First-principles data

We ran DFT (PBE) on ordered Ga$_{1.5}$Al$_{0.5}$O$_3$ (Cm) and found that its ΔH$_f$ is -2.13 eV/atom.

We ran PBE+U on Co$_2$CsF$_8$K (P4/nmm) and found that its ΔH$_f$ is -2.56 eV/atom.

When GeNbSe$_8$SiY (I-4m2) is calculated with DFT (PBE), the ΔH$_f$ is -0.57 eV/atom.

When Ga5AlNSb5 (Cm) is calculated with SevenNet-0 (machine-learned potential), the ΔH$_f$ is -0.03 eV/atom.

When ordered Hg$_{0.5}$Zn$_{0.5}$Se (P6$_3$mc) is calculated with r2SCAN+SOC, the ΔH$_f$ is -0.53 eV/atom.

When BiCa$_2$NbO$_6$ (Amm2) is calculated with DFT (PBE), the ΔH$_f$ is -2.42 eV/atom.

We ran DFT (PBEsol) on RbPbI3 (Pnma) and found that its ΔH$_f$ is -1.18 eV/atom.

We ran PET-OMat-S (machine-learned potential) on B$_5$N$_6$Sb (Amm2) (remark: doubtful: it includes the strain energy of another functional's geometry) and found that its ΔH$_f$ is -0.40 eV/atom.